Computed values

Nitrogen at the oxygen position (NO) (next to 6 Mg) in Mg2ZnO3 [P-3m1, trigonal] (substitution level 1/27) was studied in DFT-PBE, where its total spin magnetic moment of the cell equals 1 Bohr magnetons and its maximum site-projected spin moment equals 0.548 Bohr magnetons.
Cd4Zn4SbSe5Te2 [Pmm2, orthorhombic] (distant dopant pair) was studied in DFT (LDA) (remark: doubtful), where its total spin magnetic moment of the cell equals 0.001 Bohr magnetons.
Niobium at the titanium position (NbTi) (site 2 of 2) in ordered Zr0.25Ti0.75O2 [C222, orthorhombic] (substitution level 1/9) was studied in optB86b-vdW (remark: doubtful), where its total spin magnetic moment of the cell equals 0.332 Bohr magnetons and its maximum site-projected spin moment equals 0.059 Bohr magnetons.
Within DFT-r2SCAN, a neutral W-on-Ba antisite in Ba2SrWO6 [R-3] (30-atom cell) is found to have a total spin magnetic moment of the cell of 2 Bohr magnetons and a maximum site-projected spin moment of 1.479 Bohr magnetons.
A neutral phosphorus-site vacancy (VP) in AlGaNP [R3m, rhombohedral] (supercell size: 28 atoms) was studied in DFT-PBEsol (remark: doubtful), where its total spin magnetic moment of the cell equals 0.926 Bohr magnetons.
A neutral magnesium-site vacancy (VMg) in ordered Mg0.5Cd0.5Te [P3m1, trigonal] (supercell size: 36 atoms) was studied in DFT-PBEsol (remark: doubtful), where its total spin magnetic moment of the cell equals 0.273 Bohr magnetons and its maximum site-projected spin moment equals 0.037 Bohr magnetons.
P substituting for C (site 2 of 4) in 8H-SiC [P63mc] (3.12% P) was studied in DFT-r2SCAN (remark: doubtful), where its total spin magnetic moment of the cell equals 0.247 Bohr magnetons and its maximum site-projected spin moment equals 0.006 Bohr magnetons.
Within DFT-PBEsol, a neutral sulfur antisite on the copper site (SCu) (next to 2 O) in Cu8O3S [P-42m, tetragonal] (supercell size: 24 atoms) is found to have a total spin magnetic moment of the cell of 0.970 Bohr magnetons and a maximum site-projected spin moment of 0.141 Bohr magnetons.
Antimony at the sulfur position (SbS) in mercuric sulfide (HgS) [P3_221, trigonal] (substitution level 1/12) was studied in DFT-PBE (remark: doubtful), where its total spin magnetic moment of the cell equals 1 Bohr magnetons and its maximum site-projected spin moment equals 0.249 Bohr magnetons.
A neutral magnesium antisite on the tungsten site (MgW) (4-fold site) in CdMgW2O8 [P2, monoclinic] (supercell size: 24 atoms) was studied in DFT-PBE, where its total spin magnetic moment of the cell equals 4 Bohr magnetons.
Within DFT-PBEsol, silver at the palladium position (AgPd) in Cs2PdF6 [Fm-3m, cubic] (substitution level 1/4) is found to have a total spin magnetic moment of the cell of 1 Bohr magnetons and a maximum site-projected spin moment of 0.411 Bohr magnetons.
A neutral manganese-site vacancy (VMn) in rutile manganese difluoride [P4_2/mnm, tetragonal] (supercell size: 24 atoms) was studied in DFT-PBE (remark: doubtful: the moment doesn't fit the electron count, so bands are partly filled on this k-mesh), where its total spin magnetic moment of the cell equals 3.894 Bohr magnetons and its maximum site-projected spin moment equals 4.516 Bohr magnetons.